Computed values

crystal & symmetry & system & theory & electron band mass [m0] \\
\hline
SrGe2I6 & #12 & +2% biaxial strain in the (001) plane & DFT-LDA & 0.45 \\